When a bismuth dopant on a cobalt site in CoGeTi (space group P31m) (1 in 9) is calculated with SOGGA (remark: doubtful: it includes the strain energy of another functional's geometry), the substitution energy E_sub is 3.27 eV. When a phosphorus dopant on a sulfur site in a sheet of MoSSe (1 in 12) is calculated with PBEsol, the substitution energy E_sub is 1.94 eV. We ran r2SCAN+rVV10 on an iron dopant on a vanadium site (site 1 of 3) in HfO8V3 (space group Pmmm) (1 in 9) (remark: doubtful: it includes the strain energy of another functional's geometry) and found that its substitution energy E_sub is 3.28 eV. We ran HSE06 on Al substituting for Mg in Mg2WPd9 (space group P4/mmm) (1 in 8) and found that its substitution energy E_sub is -0.72 eV. We ran PET-OMat-S (machine-learned potential) on Na substituting for Ga in zinc-blende GaAs (space group F-43m) (1 in 16) and found that its substitution energy E_sub is 1.84 eV. When a phosphorus dopant on a nitrogen site (site 2 of 2) in Hf2N4Ti3 (space group P-3m1) (1 in 16) is calculated with r2SCAN+D3(BJ), the substitution energy E_sub is 3.64 eV. We ran SevenNet-0 (machine-learned potential) on As substituting for O (next to 4 Al) in MgAl2O4 (space group Cmcm) (1 in 40) and found that its substitution energy E_sub is 10.42 eV. When La substituting for Ba in BaSr (space group P63/mmc) (1 in 18) is calculated with PBEsol, the substitution energy E_sub is 0.62 eV. We ran r2SCAN on a copper dopant on a zinc site in Al3Sc2Zn (space group P6_3/mmc) (1 in 6) and found that its substitution energy E_sub is -0.11 eV. We ran PBEsol on a sulfur dopant on a tellurium site in kotulskite (PdTe) (space group P6_3/mmc) (1 in 16) and found that its substitution energy E_sub is 0.65 eV. When a silicon dopant on an indium site (site 3 of 7) in In7NP6 (space group Cm) (1 in 21) is calculated with PET-OMat-S+D3(BJ) (machine-learned potential), the substitution energy E_sub is 0.12 eV. When an aluminum dopant on a cobalt site (site 1 of 3) in Co7Rh (space group P-6m2) (1 in 21) is calculated with PBEsol, the substitution energy E_sub is -1.02 eV. When a gold dopant on a silver site in Ag2Ca4GaZn (space group R-3m) (1 in 8) is calculated with r2SCAN, the substitution energy E_sub is -1.07 eV. We ran PBEsol on a zinc dopant on an indium site in L12 InSc3 (1 in 8) and found that its substitution energy E_sub is 0.82 eV. We ran r2SCAN on a platinum dopant on a cobalt site (site 4 of 4) in Co8Nb2TaTi (space group P3m1) (1 in 24) (remark: doubtful) and found that its substitution energy E_sub is -0.72 eV. We ran r2SCAN+D3(BJ)-ATM on a zinc dopant on a bismuth site in BiLaRb2Se4 (space group P2/m) (1 in 4) (remark: doubtful: it includes the strain energy of another functional's geometry) and found that its substitution energy E_sub is 1.54 eV. We ran SevenNet-0 (machine-learned potential) on a gallium dopant on a tin site in GeO8Si2Sn (space group P2/m) (1 in 4) and found that its substitution energy E_sub is -0.11 eV. We ran PET-MAD-S 1.6 (machine-learned potential) on a gold dopant on an aluminum site in D0c AlPt3 (1 in 8) and found that its substitution energy E_sub is 3.31 eV. We ran r2SCAN on Ta substituting for W in Nb3WC4 (space group R-3m) (1 in 4) and found that its substitution energy E_sub is -1.88 eV. When a sodium dopant on a rubidium site in Cl4In2RbTl (space group P2/m) (1 in 4) is calculated with PET-OMAD-S (machine-learned potential), the substitution energy E_sub is 0.29 eV. When a molybdenum dopant on a magnesium site in ilmenite-type GeMgO3 (space group R-3) (1 in 8) is calculated with r2SCAN, the substitution energy E_sub is 6.18 eV. When a scandium dopant on a zirconium site in half-Heusler GePdZr (1 in 8) is calculated with LDA (remark: doubtful: it includes the strain energy of another functional's geometry), the substitution energy E_sub is 0.12 eV. When a gallium dopant on a silicon site (site 1 of 6) in As2PtSi3 (space group P1) (1 in 18) is calculated with r2SCAN+SOC (remark: doubtful: it includes the strain energy of another functional's geometry), the substitution energy E_sub is 0.37 eV. We ran PET-MAD-S 1.6 (machine-learned potential) on a zinc dopant on a gold site (site 1 of 3) in Au3PtY4 (space group Pmm2) (1 in 12) and found that its substitution energy E_sub is 1.02 eV.